First-principles data

We ran r2SCAN0 on MgCdHgTe$_3$ [Imm2, orthorhombic] and found that its theoretical smallest direct gap is 2.183 eV. When Ti$_2$Hf$_5$C$_7$ [R3m, rhombohedral] is calculated with PET-OMat-S+D3(BJ) (machine-learned potential), the lowest optical phonon at the zone centre (negative if imaginary) is 45.39 cm⁻¹.